{"formula": "isolated neutral Be–F atom pair", "case": "lowest electronic state found, classical scattering by the repulsive part of the potential, by centre-of-mass energy", "xc": "scalar-relativistic PBE0", "remark": "not checked against measurements", "momentum-transfer cross section (at 100 eV) [Å²]": 1.15, "momentum-transfer cross section (at 300 eV) [Å²]": 0.526, "momentum-transfer cross section (at 1000 eV) [Å²]": 0.177, "momentum-transfer cross section (at 3000 eV) [Å²]": 0.0559}
{"formula": "adsorbate-free Si(001)-(2×1)", "case": "reaction SiH4(g) → SiH3* + H* (dissociative adsorption) at neighbouring atoms of two dimers in one row (bare Ge and bare Ge), 2.36 nm² cell", "xc": "transition-state theory on r2SCAN+rVV10", "remark": "this method missed its lab check on barriers; a state with two lone dangling bonds may have a lower, spin-polarized form", "log10 of the rate of crossing the barrier in s⁻¹ (from the gas at 1 Torr, per free site, 400 °C)": 1.3, "log10 of the rate of crossing the barrier in s⁻¹ (from the gas at 1 Torr, per free site, 600 °C)": 1.8, "log10 of the rate of crossing the barrier in s⁻¹ (from the gas at 1 Torr, per free site, 800 °C)": 2.1, "log10 of the rate of crossing the barrier in s⁻¹ (from the gas at 1 Torr, per free site, 1000 °C)": 2.4, "log10 of the rate constant of crossing the barrier in s⁻¹ (from the adsorbed state, 400 °C)": 8.3, "log10 of the rate constant of crossing the barrier in s⁻¹ (from the adsorbed state, 600 °C)": 9.1}
{"formula": "N2⁺ + Ir dissociation channel of gaseous Ir(N2)⁺", "xc": "ωB97M-V//ωB97X-D3(BJ)", "remark": "not checked against measurements", "dissociation energy at 0 K [eV]": 8.74}
{"formula": "SiF4(a) → SiF3(a) + F(a) on the Mo(110) facet", "xc": "r2SCAN+rVV10//rev-vdW-DF2", "remark": "the same calculation in rev-vdW-DF2 missed its lab check; the saddle is mainly another motion than the bond's breaking", "activation barrier from the adsorbed reactant [eV]": 0.08, "energy of the transition state relative to the gas-phase reactant [eV]": -0.24}
{"formula": "interstitial H near the interface of amorphous HfO2 on amorphous InGa3Zn2O8", "case": "3.3 Å into the amorphous InGa3Zn2O8 from interface 2, bonded to 1 O at charge +1, bonded to 1 O at charge -1", "xc": "HSE06", "remark": "one site in one model; its depth differs with its charge", "net spin moment (charge state +1) [μB]": 0.00, "length of the H atom's shortest bond, to O (charge state +1) [Å]": 0.974, "intrinsic atomic orbital (IAO) charge of the H atom (charge state +1) [e]": 0.35}
{"formula": "gaseous Rh(thd)3", "case": "thd: 2,2,6,6-tetramethyl-3,5-heptanedionato", "xc": "PBE0-D3(BJ)", "Rh-O distance (centre to ligand) [Å]": 1.983, "intrinsic atomic orbital charge on the central Rh [e]": 1.23, "Bader charge on the central Rh [e]": 1.53}
{"formula": "ReO3Me adsorbed on α-cristobalite SiO2(101) with 4.9 single silanols per nm²", "case": "coverage 0.61 per nm², intact", "xc": "HSE06-D3//r2SCAN+rVV10", "remark": "the same calculation in r2SCAN+rVV10 missed its lab check", "adsorption energy (negative if bound) [eV]": -0.77}
{"formula": "bare (110) face of RuAl", "case": "Cl atom (in Cl2MoO2; bonded to Mo, and to Ru of the surface) of reacted MoO2Cl2 (split into Cl2MoO (on Al and Ru) and O (on Al and Ru)), coverage 1.00 per nm²", "xc": "r2SCAN on r2SCAN+rVV10 geometries", "remark": "other products may be lower", "Bader charge of Cl (ground state) [e]": -0.49, "Bader charge of Cl (with the core hole, counting its charge) [e]": -0.01, "adsorbate's gain of Bader electrons with the core hole (which overstates the charge transfer)": 0.69}
{"formula": "wurtzite AlN with Be on 16.7% of the cation sites and Zr on 16.7% of the cation sites", "case": "stress-free, one quasi-random Al32Be8Zr8N48 cell", "xc": "r2SCAN+rVV10", "remark": "not checked against measurements", "lattice constant a [Å]": 3.172, "lattice constant c [Å]": 4.910}
{"formula": "the aqueous cleavage of the Zr-O bond of Zr(OH)2F-OZr(OH)3 (a cluster model of ZrO2) by HF with H3O⁺", "case": "3 further explicit waters, etchant at 1 mol/L, its parts already together, a path on which the metal first binds the new group", "xc": "LC-ωPBE-D3(BJ)/SMD//B3LYP-D4", "remark": "this method missed its lab check; the metal has fewer neighbors than in many solids, so may react far more easily than its film; the metal may hold too few waters; ωB97M-V's barriers on metals are below measured ones; forms with a further bridge, which can be much lower, were left out", "Gibbs energy barrier at 25 °C (largest rise from the reactants or any minimum reached first) [kJ/mol]": 57.8, "log10 of the Eyring rate per bond in s⁻¹ (25 °C, 1 mol/L of preassociated etchant)": 2.7}
{"formula": "3-layer stack of InSe in AbbA BccB CbbC stacking", "case": "sites lettered from the bottom, anions in capitals", "xc": "r2SCAN+rVV10", "remark": "not checked against measurements", "share of the conduction band minimum on layer 2 from the bottom [%]": 41, "share of the conduction band minimum on layer 3 from the bottom [%]": 30}
{"formula": "fragmentation of adsorbed CHC(CH)NCH into CHCCH and HCN adspecies on Si-terminated CoSi2(111)", "xc": "harmonic transition-state theory on r2SCAN+rVV10//rev-vdW-DF2", "remark": "the same calculation in rev-vdW-DF2 missed its lab check on barriers", "log10 of the forward rate constant in s⁻¹ (200 °C)": 5.0, "log10 of the forward rate constant in s⁻¹ (300 °C)": 6.4, "log10 of the forward rate constant in s⁻¹ (400 °C)": 7.4, "log10 of the backward rate constant in s⁻¹ (300 °C, per site at unit coverages)": 5.2}